Cd4TeS3 [R3m], electron transport; HSE06 + spin-orbit coupling; Seebeck coefficient S at T = 300 K and doping concentration 1e+18 cm⁻³ -249 uV/K; Seebeck coefficient S at T = 300 K and doping concentration 1e+19 cm⁻³ -93 uV/K; Seebeck coefficient S at T = 300 K and doping concentration 1e+20 cm⁻³ -26 uV/K
InCuSiTe4 [I-4]; r2SCAN and r2SCAN+rVV10 (remark: signs depend on the cell's orientation); Pockels tensor component r41 -5.14 pm/V; Pockels tensor component r63 -4.51 pm/V; Pockels tensor component r51 -2.28 pm/V; Pockels tensor component r13 -2.19 pm/V
indium molybdenum oxide InMoO4 [P21/c], evaluated at temperature T = 300 K; r2SCAN+U; κ_lat 5.6 W/(m K); lattice thermal conductivity κl in the absence of isotopic disorder 5.7 W/(m K); lattice contribution to the thermal conductivity with 100 nm grains 4.0 W/(m K); thermal diffusivity α (lattice only) 2.1 mm²/s; constant-volume volumetric heat capacity ρc_v 2.63 MJ/(m³ K); heat-capacity-weighted anharmonic linewidth (% of frequency) 1.7
Sc2GeO5 [C2/c], evaluated at temperature T = 300 K; r2SCAN meta-GGA; single-grain lattice thermal conductivity κl (a axis, 100 nm grain) 5.5 W/(m K); κL ∥ b (within one 100 nm grain) 4.9 W/(m K); c-axis lattice thermal conductivity of a single 100 nm grain 5.3 W/(m K)
monoclinic lithium iron silicate [P21/c], evaluated at temperature T = 600 K; r2SCAN+U; single-grain lattice thermal conductivity κl (a axis, 100 nm grain) 3.7 W/(m K); κL ∥ b (within one 100 nm grain) 2.7 W/(m K); c-axis lattice thermal conductivity of a single 100 nm grain 2.5 W/(m K)
Cd2SeS [I-42d], electron transport; HSE06 + spin-orbit coupling; maximum S²σ/τ at 300 K 1.5 ×10¹⁰ W/(m K² s); maximum S²σ/τ at 600 K 4.1 ×10¹⁰ W/(m K² s); maximum S²σ/τ at 900 K 7.4 ×10¹⁰ W/(m K² s)
BaIn2O4 [P21/m]; r2SCAN meta-GGA; Ba phonon band center 104 cm-1; In phonon band center 176 cm-1; O phonon band center 382 cm-1
Ag3Ca2AsO6 [C2/m], electron transport; r2SCAN + spin-orbit coupling; maximum S²σ/τ at 300 K 3.4 ×10¹⁰ W/(m K² s); maximum S²σ/τ at 600 K 9.3 ×10¹⁰ W/(m K² s); maximum S²σ/τ at 900 K 17 ×10¹⁰ W/(m K² s)